When In4Se3 (Pnnm) is calculated with an independent-particle absorption spectrum (r2SCAN, shifted to HSE06's gap), the calculated absorption onset relative to the band gap is 0.04 eV, the refractive-index anisotropy at 589 nm is 0.594 and the real part of the complex refractive index at 589 nm is 4.15. When yttrium oxyselenide (Y2O2Se) (P-3m1) is calculated with an independent-particle absorption spectrum (r2SCAN, shifted to HSE06's gap), the calculated absorption onset relative to the band gap is 0.89 eV, the refractive-index anisotropy at 589 nm is 0.038 and the real part of the complex refractive index at 589 nm is 2.31. When popovite (Cu5O2(AsO4)2) (gap: own, wavelength: 589, thickness: 30) is calculated with r2SCAN+U, the calculated absorption onset relative to the band gap is 0.14 eV, the calculated Kane energy at the minimum direct band gap is 0.00 eV, the real part of the complex refractive index at 589 nm is 2.46 and the refractive-index anisotropy at 589 nm is 0.286. We ran an independent-particle absorption spectrum (r2SCAN, shifted to HSE06's gap) on HfZr2N4 (Cmcm) and found that its calculated absorption onset relative to the band gap is 0.80 eV, its refractive-index anisotropy at 589 nm is 0.523 and its real part of the complex refractive index at 589 nm is 3.33. When barium dititanate (BaTi2O5) (C2) (gap: HSE06, wavelength: 589, thickness: 500) is calculated with an independent-particle absorption spectrum (r2SCAN+rVV10, shifted to HSE06's gap), the calculated absorption onset relative to the band gap is 0.76 eV, the real part of the complex refractive index at 589 nm is 2.23 and the refractive-index anisotropy at 589 nm is 0.010. We ran an independent-particle absorption spectrum (r2SCAN, shifted to HSE06's gap) on Li2BaGeTe4 (I-42m) and found that its calculated absorption onset relative to the band gap is 1.21 eV, its refractive-index anisotropy at 589 nm is 0.087 and its real part of the complex refractive index at 589 nm is 2.91. When In2Ga3As3S3 (Pmm2) (gap: own, wavelength: 589, thickness: 500) is calculated with r2SCAN+rVV10, the calculated absorption onset relative to the band gap is 0.31 eV, the calculated Kane energy at the minimum direct band gap is 2.49 eV, the real part of the complex refractive index at 589 nm is 3.30 and the refractive-index anisotropy at 589 nm is 0.118. When wurtzite-derived Mg2SbN3 (Cmc21) (gap: HSE06, wavelength: 775, thickness: 500) is calculated with an independent-particle absorption spectrum (r2SCAN, shifted to HSE06's gap), the calculated absorption onset relative to the band gap is 0.05 eV, the real part of the complex refractive index at 775 nm is 2.23 and the refractive-index anisotropy at 775 nm is 0.056.